Q: What does r2SCAN give for the 189Os Mössbauer resonance in LiOsWO₆ [P4₂nm, no. 102]?
A: The Os Mössbauer quadrupole coupling constant e²qQ is 4.35 mm/s, the Vzz at the Os nucleus is 6.11 ×10²¹ V/m² and the asymmetry parameter η of the Os EFG tensor is 0.22.

Q: What does r2SCAN give for the 189Os Mössbauer resonance in Cs₃OsF₇ [P4/mbm, no. 127]?
A: The Os Mössbauer quadrupole coupling constant e²qQ is 33.34 mm/s, the Vzz at the Os nucleus is 46.8 ×10²¹ V/m² and the asymmetry parameter η of the Os EFG tensor is 0.11.

Task: estimate the r²SCAN+rVV10 result for the 189Os Mössbauer resonance in Pr₃OsI₃ [P2₁/m, no. 11].
Answer: Os Mössbauer quadrupole coupling constant e²qQ -6.60 mm/s, Vzz at the Os nucleus -9.27 ×10²¹ V/m² and asymmetry parameter η of the Os EFG tensor 0.32

Task: estimate the r2SCAN result for the 189Os Mössbauer resonance in CaScOsO₆ [P3̄1c, no. 163].
Answer: Os Mössbauer quadrupole coupling constant e²qQ 5.65 mm/s, Vzz at the Os nucleus 7.93 ×10²¹ V/m² and asymmetry parameter η of the Os EFG tensor 0.00

Q: What does r2SCAN give for the 189Os Mössbauer resonance in Nd₃Os₄Ge₁₃ [Pm3̄n, no. 223]?
A: The Os Mössbauer quadrupole coupling constant e²qQ is 3.92 mm/s, the Vzz at the Os nucleus is 5.51 ×10²¹ V/m² and the asymmetry parameter η of the Os EFG tensor is 0.00.

Task: estimate the r2SCAN result for the 189Os Mössbauer spectrum of PbCrOsO6 [P312].
Answer: Os Mössbauer quadrupole coupling constant e²qQ -11.35 mm/s, Vzz at the Os nucleus -15.9 ×10²¹ V/m² and asymmetry parameter η of the Os EFG tensor 0.00

Q: What does r2SCAN give for the 189Os Mössbauer resonance in orthorhombic perovskite NaOsO₃?
A: The Os Mössbauer quadrupole coupling constant e²qQ is -0.86 mm/s, the Vzz at the Os nucleus is -1.21 ×10²¹ V/m² and the asymmetry parameter η of the Os EFG tensor is 0.80.

Q: What does r2SCAN give for the 189Os Mössbauer resonance in ZrOsAs [P6̄2m, no. 189]?
A: The Os Mössbauer quadrupole coupling constant e²qQ is 1.02 mm/s, the Vzz at the Os nucleus is 1.44 ×10²¹ V/m² and the asymmetry parameter η of the Os EFG tensor is 0.83.

Task: estimate the r2SCAN result for the 189Os Mössbauer resonance in DyOsB₄ [Pbam, no. 55].
Answer: Os Mössbauer quadrupole coupling constant e²qQ 4.95 mm/s, Vzz at the Os nucleus 6.95 ×10²¹ V/m² and asymmetry parameter η of the Os EFG tensor 0.50

Task: estimate the r²SCAN+rVV10 result for the 189Os Mössbauer resonance in La₆NiOs₂Br₃ [C2/m, no. 12].
Answer: Os Mössbauer quadrupole coupling constant e²qQ -11.58 mm/s, Vzz at the Os nucleus -16.3 ×10²¹ V/m² and asymmetry parameter η of the Os EFG tensor 0.01

Q: What does r2SCAN give for the 189Os Mössbauer resonance in Sc₆OsTe₂ [P6̄2m, no. 189]?
A: The Os Mössbauer quadrupole coupling constant e²qQ is 19.47 mm/s, the Vzz at the Os nucleus is 27.3 ×10²¹ V/m² and the asymmetry parameter η of the Os EFG tensor is 0.00.

Q: What does r2SCAN give for the 189Os Mössbauer spectrum of CaOsF6 [R-3]?
A: The Os Mössbauer quadrupole coupling constant e²qQ is 31.51 mm/s, the Vzz at the Os nucleus is 44.2 ×10²¹ V/m² and the asymmetry parameter η of the Os EFG tensor is 0.29.